First-principles data

Calculations on a nickel(II) sulfide (02-21)/t-ZrO2(001) stack with r2SCAN+rVV10 with HSE06 band edges (remark: this method failed a lab check: a barrier's change between two metals on one substrate) yield a φ_Bn of 1.74 eV and a φ_Bp of 3.95 eV.